Simulation summary

γ-InSe (R3m)
functional: RPBE
remark: it relaxed far from the starting structure
cell length a: 4.150 Å
lattice constant c: 31.398 Å
experiment: a = 4.02, c = 25.05 Å (rhombohedral)

spinel cadmium chromite
functional: BLYP
static dielectric constant: 12